We ran DFT (r2SCAN) on melt-quenched amorphous Se$_{0.51}$As$_{0.34}$Ge$_{0.15}$ (remark: a learned potential made the glass) and found that its static dielectric constant is 10.7.

When melt-quenched amorphous Hf$_{0.52}$Ti$_{0.48}$O$_2$ is calculated with DFT (r2SCAN) (remark: a learned potential made the glass), the static dielectric constant is 26.0.

We ran r²SCAN+rVV10 on melt-quenched amorphous Te$_{0.82}$As$_{0.13}$Ge$_{0.05}$ (remark: a learned potential made the glass) and found that its density is 5.586 g/cm³, its Young's modulus is 19.6 GPa, its mean coordination is 2.41, its mean bond length is 2.762 Å and its formation energy is 0.115 eV/atom.

We ran hybrid DFT (HSE06) on melt-quenched amorphous La$_{0.5}$Al$_{0.38}$Si$_{0.07}$Ti$_{0.05}$O$_{1.56}$ (remark: a learned potential made the glass) and found that its calculated gap with tail states is 5.02 eV.

When melt-quenched amorphous Si$_{0.54}$Ca$_{0.35}$La$_{0.11}$O$_{1.59}$ is calculated with r²SCAN+rVV10 (remark: a learned potential made the glass), the density is 3.245 g/cm³, the Young's modulus is 76.3 GPa, the mean coordination of the cations is 5.18, the mean bond length is 2.092 Å and the formation energy is -3.24 eV/atom.

When amorphous As23Sb23Se54 is calculated with r²SCAN+rVV10 (remark: a learned potential made the glass), the density is 4.928 g/cm³, the Young's modulus is 18.1 GPa, the mean coordination is 2.50, the mean bond length is 2.552 Å and the formation energy is -0.101 eV/atom.

We ran DFT (r2SCAN) on melt-quenched amorphous aluminum boron oxynitride (B/(Al+B) = 0.43, N/(N+O) = 0.27) (remark: a learned potential made the glass) and found that its static dielectric constant is 7.39.

We ran r²SCAN with HSE06's shift on amorphous Sb5Te80Se15 (remark: a learned potential made the glass; this method failed a lab check: Tauc gap, between like materials) and found that its calculated Tauc gap is 0.593 eV.